First-principles data

Q: What does r2SCAN give for Hf5BN4 (I4/m, #87)?
A: The magnetic moment per atom is 0.00 Bohr magnetons per atom.

Q: What does r2SCAN give for KFeO2 (potassium iron oxide) (I-42d, #122)?
A: The magnetic moment per atom is 0.00 Bohr magnetons per atom.